DFT results

According to HSE06 + SOC, the Ge0.3125Si0.6875–Ge0.125Si0.875 heterointerface grown on Si(110) has a conduction band offset of Ge0.125Si0.875 with respect to Ge0.3125Si0.6875 of -0.0335 eV, a valence band offset of Ge0.3125Si0.6875 with respect to Ge0.125Si0.875 of 0.202 eV, a calculated band gap E_g of Ge0.3125Si0.6875 of 0.848 eV and a calculated band gap E_g of Ge0.125Si0.875 of 1.02 eV.
According to r2SCAN+rVV10, the InP(110) (F-43m)/C(110) (Fd-3m) interface has a minimum distance across the interface d_min of 1.88 Å.
According to r2SCAN+rVV10, the LaInO3(100) (Pnma)/La2O3(110) (Ia-3) interface has an interfacial work of separation of 1.23 J/m^2, a minimum distance across the interface d_min of 2.38 Å and an interfacial dipole of 1.25 eV.
At the r2SCAN+rVV10 with HSE06 band edges level, Cmc21 HfGeTe4(010) on I41/amd TiO2(112) shows a valence band offset of HfGeTe4 with respect to TiO2 of 3.33 eV and a conduction band offset of HfGeTe4 with respect to TiO2 of 0.385 eV.
According to r2SCAN+rVV10, the NbIr3(111) (Pm-3m)/Si2N2O(100) (Cmc2_1) interface has a minimum distance across the interface d_min of 2.02 Å.
According to r2SCAN+rVV10, the WB(001) (I4_1/amd)/Cu(111) (Fm-3m) interface, lattice match 2 has an interfacial work of separation of 4.12 J/m^2, a minimum distance across the interface d_min of 2.10 Å and a Φ(WB) − Φ(Cu) of -0.261 eV.
According to r2SCAN+rVV10, Pbam Pb3O4(100) on Fm-3m SrF2(110), fit 3 has an interfacial work of separation of 0.502 J/m^2, a minimum distance across the interface d_min of 2.27 Å and an interfacial dipole of 1.59 eV.
According to r2SCAN+rVV10, I-42m Zr3GeO8(101) on C2/m As2Te3(001) has an interfacial work of separation of 0.512 J/m^2, a minimum distance across the interface d_min of 1.93 Å and an interfacial dipole of -0.662 eV.
At the r2SCAN+rVV10 level, the TiSe2(0001) (P-3m1)/InGaAs2(100) (P-4m2) [zincblende (110)] interface shows a minimum distance across the interface d_min of 3.21 Å and an interfacial dipole of 0.425 eV.
At the r2SCAN+rVV10 with HSE06 band edges level, an Ag(111)/ilmenite-type MgTiO3(0001) stack shows an electron barrier height of 2.48 eV.
According to r2SCAN+rVV10 with HSE06 band edges, a HoHg(110) (Pm-3m)/RbAlF4(100) (P4/mbm) Schottky contact, lattice match 4 (remark: this method failed a lab check: a barrier's change between two metals on one substrate; 4f levels left out) has an electron barrier height of 1.70 eV and a hole barrier height of 7.96 eV.
At the r²SCAN level, the (10-13) face of TbAl2Ge2 (P-3m1, No. 164) shows a surface energy σ of 0.77 J/m^2.